Simulation summary

| Formula | Case | expt. | Functional | Cell parameter along the c axis [Å] | Calculated density [g/cm3] | Mean nearest-neighbor separation [Å] | min. S–1NN distance [Å] | Longest S–X distance (X = first-shell neighbor) [Å] | Average transverse strain [%] |
|---|---|---|---|---|---|---|---|---|---|
| stannite-type Cu<sub>2</sub>HgSnS<sub>4</sub> | -0.8% uniaxial strain parallel to [100] | unstrained Cu2HgSnS4 (tetragonal, I-42m): c = 10.844 Å, density = 5.56 g/cm³ (directly measured, not X-ray) | DFT-r2SCAN | 10.96 | 5.601 | 2.356 | 2.306 | 2.568 | 0.328 |